We ran rev-vdW-DF2 on the decomposition of adsorbed Ru(acac)3 to adsorbed Ru(acac)2 and adsorbed acetylacetonate on the ruthenium (0001) surface precovered with 5.0 oxygen atoms per square nanometer (1.59 nm² cell, acac: acetylacetonate) (remark: this method missed its lab check on clean surfaces' barriers; the barrier may be far too high, as the path may not begin at the reactant's lowest pose; any barrier to entering the layer is left out; DFT didn't follow the whole path) and found that its energy of the transition state relative to the gas-phase reactant is -1.58 eV.
When B substituting for Si, plus added H, near the interface of the HfO2/SiO2 stack on Si0.75Ge0.25(001) strained to Si (0.0 Å into the Si0.75Ge0.25 from interface 1, the upper (001) face of Si0.75Ge0.25 against SiO2) is calculated with DFT-r2SCAN (remark: one site in one model; not checked against measurements), the passivation reaction energy (negative if exothermic) exchanging atoms with H2 molecules (Fermi level at mid-gap of Si0.75Ge0.25) is -0.69 eV.
We ran PBEsol on HSE06 geometries on Mo(Al) in alpha-Al2O3 (space group #167) (charge 0, spin 3/2, about C3 symmetry, nucleus: Al with 6 O at 1.82 to 1.99 Å, 3.27 Å from the atom with the most spin, mean of 3 alike) (remark: the sign means little, as η is near 1) and found that its quadrupole coupling eQVzz/h of ²⁷Al is -2.82 MHz.
We ran optB88-vdW//rev-vdW-DF2 on atomic N adsorbed on Ir(111) precovered with 1.9 (MeCp) per nm² (1.61 nm² cell) (remark: the same calculation in rev-vdW-DF2 missed its lab check on clean surfaces; the clean surface's cell may differ in width) and found that its change in adsorption energy from the clean surface (positive if weaker) is 0.06 eV.
When a nearest-neighbor Mg(Si)–P(C) pair in 4H-SiC (on the quasi-cubic site of C and the quasi-cubic site of Si, net spin 1 μB at charge 0 and 0 μB at charge -1) is calculated with DFT-r2SCAN (remark: from an extrapolated curve; such barriers missed their lab check, and real ones can be far lower), the classical capture barrier from the configuration-coordinate curves (hole capture at charge -1) is 0.27 eV.
We ran RPBE//rev-vdW-DF2 on the reaction Rh(cod)(Cp)* → Rh(Cp)* + cod* on Rh(211) precovered with 11.2 H per nm² (1.78 nm² cell, cod: 1,5-cyclooctadiene) (remark: DFT didn't follow the whole path; the clean surface's value is doubtful) and found that its energy of the transition state less that on the clean surface, both relative to the gas is 2.22 eV.
We ran r2SCAN + T-matrix on gallium vacancies in GaSb (charge -3) (remark: not checked against measurements; the defect's scattering is probably a little low; a charged defect's resonance can depend on the cell's size; a lower structure may have been missed; this charge state may not be the stable one) and found that its lowest resonant phonon-scattering frequency (sharp or broad, from the scattering phase shifts) is 2.8 THz.
We ran PBEsol ΔSCF on HSE06 geometries on a Hf atom (bonded to 7 O at 2.06 to 2.23 Å; bonded to the added O; 2.3 Å into the amorphous HfO2 from the interface) at a Si dangling bond (backed by three Si) with added O (charge -1; 0.1 Å into the amorphous HfO2 from the interface) in a stack of HfO2 on Si(001) (remark: atoms' shifts narrowly missed their lab check; one small model of the interface; the frozen core made Hf's shifts 21% too large in test molecules) and found that its core-level Hf 4f binding-energy shift (relative to the mean line inside the amorphous HfO2 without the defect) is -0.43 eV, its initial-state part of the Hf 4f shift (relative to the mean line inside the amorphous HfO2 without the defect) is -0.22 eV and its final-state (screening) part of the Hf 4f shift (relative to the mean line inside the amorphous HfO2 without the defect) is -0.21 eV.
When GaN(10-10) terminated by one OH per top Ga and one H per top N, after OH→F substitution of 4.1 per nm² (0.99 nm² cell) is calculated with r2SCAN+rVV10 (remark: from a provisional projection), the mean F-Ga ICOHP (added F bonded to 1 Ga) is -6.93 eV and the mean F-Ga bond order ICOBI (added F bonded to 1 Ga) is 0.64.
When Ta migration along the Ti-terminated Rh(111)/TiN(111) coincidence interface (matched at 16:13 surface cells, rotated by 13.9°, TiN strained by -0.4% and -0.4%) is calculated with RPBE (remark: the same calculation in r2SCAN missed its lab check; an idealized interface; metastable, as the host can rebuild around the defect), the migration barrier of the pair of substitutional Ta and a vacancy on Rh sites (along [-101]) is 1.83 eV and the migration barrier of the pair of substitutional Ta and a vacancy on Rh sites (along [1-21]) is 1.83 eV.
When the transition state of the gas-phase abstraction Si(CH3)3(N(CH3)2) + Cl → Si(CH2)(CH3)2(N(CH3)2) + HCl (doublet path) is calculated with ωB97X-D3(BJ), the C-H distance (breaking bond) is 1.40 Å, the C-H Mayer bond order (breaking bond) is 0.41, the Cl-H distance (forming bond) is 1.47 Å and the Cl-H Mayer bond order (forming bond) is 0.61.
When a nearest-neighbor Si(La)–O(i) pair in hexagonal La2O3 (charge +2, spin 1/2, about Cs symmetry, nucleus: Si with 4 O at 1.65 to 1.68 Å, part of the defect, 2.96 Å from the atom with the most spin) is calculated with r2SCAN on HSE06 geometries (remark: the isotropic part lacks core polarization), the isotropic ²⁹Si hyperfine coupling a is 1.60 MHz and the axial ²⁹Si hyperfine coupling b (A∥ = a + 2b) is -0.39 MHz.
When an In atom (bonded to 7 O; to 6 O without the defect; 3.79 Å from the defect) at interstitial H (charge -1; as H on metal; nearest metals In at 1.9 Å, In at 1.9 Å, In at 2.8 Å, Ga at 3.0 Å and Ga at 3.1 Å) in amorphous In-Ga-Zn oxide (In:Ga:Zn = 2:3:1) is calculated with DFT-r2SCAN (remark: not checked against measurements; a learned potential made the glass; usually not the lowest form at this charge; includes a lasting rearrangement of the glass; without the cell's charged background, about 0.2 eV higher per unit of positive charge; with the core hole its sign may differ), the initial-state In 1s binding-energy shift (relative to its element's mean in the defect-free film) is 0.00 eV and the initial-state In 1s binding-energy shift (relative to the same atom without the defect) is -0.03 eV.
When a C atom (in C11H19O2Ti; bonded to 3 C and Ti; one of 5 alike) of the adsorbed product of the step O-Ti(C5Me5)(OMe)2* + H2O → O-Ti(C5Me5)(OH)(OMe)* + MeOH (earlier: Ti(C5Me5)(OMe)3 binds at O-H and loses OMe as MeOH) on hydroxylated anatase TiO2(001) surface (4.7 terminal OH/nm²) (coverage 0.78 per nm²) is calculated with r2SCAN ΔSCF on r2SCAN+rVV10 geometries (remark: not checked against measurements; the real surface's full reconstruction is left out; the product may have lower forms), the core-level C 1s binding-energy shift (relative to C bonded to 3 C and Ti in gaseous Ti(C5Me5)(OMe)3) is 0.79 eV, the initial-state part of the C 1s shift (relative to C bonded to 3 C and Ti in gaseous Ti(C5Me5)(OMe)3) is 1.64 eV and the final-state (screening) part of the C 1s shift (relative to C bonded to 3 C and Ti in gaseous Ti(C5Me5)(OMe)3) is -0.85 eV.
We ran DFT-r2SCAN on the recoil ejection of TiCl from the surface of initially bare TiN(100), with N replaced by 3 Cl at 1.4 per nm² (kick along the outward normal to the group TiCl as a whole with ligands that it shared with its neighbours, which has 4 Ti-N and 3 Cl-Ti bonds to the surface and whose Ti lies 2.53 Å below the highest atom, 0.71 nm² cell at 0 K) (remark: not checked against measurements) and found that its frozen-atom removal energy (to take neutral TiCl far away with every atom frozen) is 9.30 eV.
When the sublimation 1/2 In2(tBu)4(C2H6NO)2(s) → InC10H24NO(g) (C2H6NO has SMILES CN(C)[O-]) (molecular crystal, space group P-1, 2 formula units per primitive cell, hypothetical packing copied from the Ga analogue) is calculated with r2SCAN-D4//rev-vdW-DF2 (remark: the same calculation in rev-vdW-DF2 missed its lab check on differences between like compounds; the real compound may be bridged, and far less volatile), the static sublimation energy (no vibrations) is 145.2 kJ/mol and the sublimation enthalpy at 298 K (estimated as the static energy minus 2RT) is 140.3 kJ/mol.